compound	space group	method	result
β-MgPd3	Pm-3m	r2SCAN	rms vibrational amplitude of magnesium along a single axis at T = 0 K 0.057 angstrom; rms vibrational amplitude of palladium along a single axis at T = 0 K 0.038 angstrom
Mg<sub>2</sub>Cd<sub>3</sub>Se<sub>5</sub>	I-4m2	r²SCAN+rVV10	average on-site force constant of Mg 97 N/m; average on-site force constant of Cd 91 N/m; average on-site force constant of Se 117 N/m